Calculated properties

When an O vacancy plus N close to the interface between amorphous SiO2 and β-phase Ga2O3(-201) (at a depth of 1.0 Å inside the β-Ga2O3, measured from interface 1) is calculated with HSE (remark: one site in one model; the passivant doesn't stay bonded at the defect; includes a wider rearrangement of the stack; not checked against measurements), the binding energy (positive if bound) relative to a free N atom (Fermi level at the VBM of β-Ga2O3) is 7.50 eV.

When (V_O + N) near the interface of GaN(0001) with overlying Al2O3 (amorphous Al2O3 on GaN(000-1) (N face), interface no. 2, 1.1 Å from the interface into the Al2O3) is calculated with HSE (remark: one site in one model; not checked against measurements), the N binding energy at fixed charge state q = +1 (free-atom reference, positive = bound) is 5.16 eV.

When oxygen vacancy with incorporated nitrogen near the interface between amorphous HfO2 and the amorphous In2O3 beneath it (z = 2.4 Å into amorphous In2O3, with z = 0 at interface 1) is calculated with HSE (remark: one site in one model; a lower structure may be missing; includes a wider rearrangement of the stack; not checked against measurements), the binding energy Eb referenced to an isolated N atom, positive for a bound state, for the Fermi level at the valence band maximum of amorphous In2O3 is 7.40 eV and the energy gain on capture of a free N atom (positive if bound), Fermi level at the centre of the a-In2O3 gap is 4.34 eV.

We ran HSE on an O vacancy with added N near the interface of amorphous SiO2 on amorphous InGaZnO4 (2.2 Å into the amorphous InGaZnO4 from interface 1) (remark: one site in one model; a lower structure may be missing; the passivant doesn't stay bonded at the defect; includes a wider rearrangement of the stack; an unsure charge correction; not checked against measurements) and found that its binding energy Eb referenced to an isolated N atom, positive for a bound state, for the Fermi level at the valence band maximum of amorphous InGaZnO4 is 7.65 eV and its energy gain on capture of a free N atom (positive if bound), Fermi level at the centre of the a-InGaZnO4 gap is 3.72 eV.

When a missing As atom with added N near the Al2O3-on-As-terminated-GaAs(001) interface (0.7 Å below the upper Al2O3/As-terminated GaAs(001) interface (interface 1), in the GaAs) is calculated with r²SCAN (remark: one site in one model; the defect moves or rebonds away from this site; includes a wider rearrangement of the stack; not checked against measurements), the N binding energy at fixed charge state q = +1 (free-atom reference, positive = bound) is 6.76 eV, the N binding energy at fixed charge state q = 0 (free-atom reference, positive = bound) is 6.79 eV and the Eb vs. free N atom (EF = EV of GaAs, positive when bound) is 6.79 eV.

When an O-vacancy center plus extra N in the near-interface region of the Al2O3/Ge(001) structure (in amorphous Al2O3, 0.4 Å from interface 1, where the upper (001) face of Ge meets Al2O3) is calculated with r²SCAN (remark: one site in one model; includes a wider rearrangement of the stack; the carrier is trapped on other atoms nearby; its rebonding leaves an atom further out short of a bond; not checked against measurements), the N binding energy at fixed charge state q = -1 (free-atom reference, positive = bound) is 5.82 eV.

We ran HSE on an O vacancy with added N near the interface of amorphous Al2O3 on amorphous InGaZnO4 (1.6 Å into the amorphous InGaZnO4 from interface 2) (remark: one site in one model; includes a wider rearrangement of the stack; a lower structure may be missing; an unsure charge correction; not checked against measurements) and found that its binding energy Eb referenced to an isolated N atom, positive for a bound state, for the Fermi level at the valence band maximum of amorphous InGaZnO4 is 9.02 eV and its energy gain on capture of a free N atom (positive if bound), Fermi level at the centre of the a-InGaZnO4 gap is 5.09 eV.

We ran r²SCAN on a near-interface V_O–N defect in the m-HfO2(001)/a-SiO2 stack (m-HfO2 side of interface 2, defect-interface separation 0.5 Å) (remark: one site in one model; not checked against measurements) and found that its N binding energy at fixed charge state q = 0 (free-atom reference, positive = bound) is 6.04 eV, its N binding energy at fixed charge state q = -1 (free-atom reference, positive = bound) is 8.96 eV and its binding energy (positive if bound) relative to a free N atom (Fermi level at the CBM of monoclinic HfO2) is 8.96 eV.

When V_Se+N near the a-Al2O3/1L-WSe2 interface (1.6 Å inside the WSe2 monolayer, measured from interface 1) is calculated with HISS (remark: one site in one model; includes a wider rearrangement of the stack; not checked against measurements), the N binding energy at fixed charge state q = 0 (free-atom reference, positive = bound) is 6.14 eV, the N binding energy at fixed charge state q = -1 (free-atom reference, positive = bound) is 6.88 eV, the passivation energy relative to a free N atom (positive for binding), EF at the valence-band edge of monolayer WSe2 is 6.14 eV, the energy to remove the bound N as a free atom, with EF at mid-gap in monolayer WSe2 is 6.63 eV and the binding energy (positive if bound) relative to a free N atom, Fermi level at the CBM of monolayer WSe2 is 6.88 eV.

When oxygen vacancy with incorporated nitrogen near the interface between amorphous La2O3 and the amorphous SiO2 beneath it (z = 1.8 Å into amorphous La2O3, with z = 0 at interface 1) is calculated with HSE (remark: one site in one model; the defect moves or rebonds away from this site; a lower structure may be missing; includes a wider rearrangement of the stack; not checked against measurements), the N binding energy at fixed charge state q = +2 (free-atom reference, positive = bound) is 2.48 eV and the energy gain on capture of a free N atom (positive if bound), Fermi level at the centre of the a-La2O3 gap is 2.56 eV.

We ran r²SCAN on the N-decorated V_O near the interface between the (100) face of orthorhombic Hf0.5Zr0.5O2 and amorphous Al2O3 (z = 0.7 Å into amorphous Al2O3, with z = 0 at interface 1) (remark: one site in one model; the defect moves or rebonds away from this site; includes a wider rearrangement of the stack; not checked against measurements) and found that its N binding energy at fixed charge state q = +1 (free-atom reference, positive = bound) is 3.95 eV.